Computed values

zinc-blende GaAs (space group F-43m), interstitial Ru, charge +2, atom: As with 4 Ga at 2.49 to 2.50 Å and 1 Ru at 2.80 Å, 2.8 Å from the defect | r2SCAN ΔSCF (remark: such values missed their lab check; one k-point can split like atoms by about 0.3 eV) | core-level As 3d binding-energy shift (relative to the perfect crystal) 0.62 eV | initial-state part of the As 3d shift (relative to the perfect crystal) 0.73 eV | final-state (screening) part of the As 3d shift (relative to the perfect crystal) -0.11 eV
CuAu-I ordered InGaAs2 (space group P-4m2), Ti on Ga's site, In and Ga in alternate (001) planes (the real alloy is mostly random), charge +1, atom: As with 1 Ti at 2.48 Å, 1 Ga at 2.51 Å and 2 In at 2.67 Å, 2.5 Å from the defect | PBEsol ΔSCF on r2SCAN geometries (remark: such values missed their lab check; one k-point can split like atoms by about 0.3 eV) | core-level As 3d binding-energy shift (relative to the perfect crystal) 0.08 eV
Al2O3/As-terminated In0.5Ga0.5As(001), As atom (bonded to 2 Ga at 2.40 to 2.50 Å and 2 In at 2.64 to 2.72 Å; 3.2 Å from the defect's centre; 4.0 Å into the In0.5Ga0.5As from the interface) at O on As's site with added H (charge +2; 3.0 Å into the In0.5Ga0.5As from the interface) in a stack | HSE06 ΔSCF (remark: atoms' shifts narrowly missed their lab check; one small model of the interface; the alloy is an ordered stand-in) | core-level As 3d binding-energy shift (relative to the mean line inside the In0.5Ga0.5As without the defect) 0.56 eV